At the r2SCAN meta-GGA level, an O atom (bonded to 2 In and 1 Ga; 3.99 Å from the defect) at an O vacancy holding two H (charge 0; as two H on metals; the missing O was bonded to 1 Ga and 2 Zn; nearest metals Zn at 1.7 Å, Ga at 2.2 Å, Zn at 2.6 Å, Zn at 3.3 Å and Ga at 3.7 Å) in a-InGaZnO4 at a low density of 5.53 g/cm³ (remark: not checked against measurements; a learned potential made the glass; includes a lasting rearrangement of the glass; with the core hole its sign may differ) shows an initial-state O 1s binding-energy shift (relative to its element's mean in the defect-free film) of -0.19 eV and an initial-state O 1s binding-energy shift (relative to the same atom without the defect) of -0.14 eV.